[r2SCAN] cubic Y2O3 (Ia-3), Si on Y's site next to a vacancy of O, charge +1, on the Y site with 6 O at 2.25 to 2.33 Å (remark: such values missed their lab check, which had only other elements): initial-state Y 3d core-level binding energy shift relative to the pristine crystal for an atom 2.9 Å from the defect center = 0.29 eV, initial-state Y 3d core-level binding energy shift relative to the pristine crystal for an atom 3.0 Å from the defect center = 0.37 eV, initial-state Y 3d core-level binding energy shift relative to the pristine crystal for an atom 3.1 Å from the defect center = 0.58 eV, initial-state Y 3d core-level binding energy shift relative to the pristine crystal for an atom 3.7 Å from the defect center = 0.46 eV, initial-state Y 3d core-level binding-energy shift relative to the perfect crystal (single atom 3.9 Å from the defect center, lower value of the 2 inequivalent sites at that distance) = 0.13 eV, Y 3d BE shift vs. defect-free bulk in the initial-state approximation (single atom 3.9 Å from the defect centre, higher-valued of 2 environments at this distance) = 0.45 eV